Simulation summary

## gaseous Rh(acac)(chd), name: (acetylacetonato)(1,3-cyclohexadiene)rhodium
binary-encounter-Bethe (BEB) theory on Hartree-Fock orbitals with an ωB97M-V threshold results
remark: not checked against measurements; Hartree-Fock's electronic state may differ from DFT's
k_ion (Maxwellian electrons, k_BT = 2 eV): 1.2e-15 m³/s
k_ion (Maxwellian electrons, k_BT = 3 eV): 7.8e-15 m³/s
k_ion (Maxwellian electrons, k_BT = 5 eV): 4.5e-14 m³/s
k_ion (Maxwellian electrons, k_BT = 10 eV): 2.2e-13 m³/s